First-principles data

At the PBEsol level, InAlO3 (#155) (ε = +2.25% along [0001], all other strain components zero) shows a static εr of 14.
At the rev-vdW-DF2 level, ZrPtAs2Br2 (#6) (in the unit cell of ZrPtP2Br2) (remark: doubtful) shows an electronic density of states near the Fermi level (within about 0.2 eV) of 0.284 states/eV per atom.